rev-vdW-DF2 gives BH2N(CH3)2* on W(110) a closest B(ads)–W(surf) contact of 2.30 Å, a closest H(ads)–W(surf) contact of 1.94 Å, a closest N(ads)–W(surf) contact of 2.27 Å, a B–H bond distance in the adsorbate of 1.30 Å, a B–N bond distance in the adsorbate of 1.52 Å and a N–C bond distance in the adsorbate of 1.48 Å.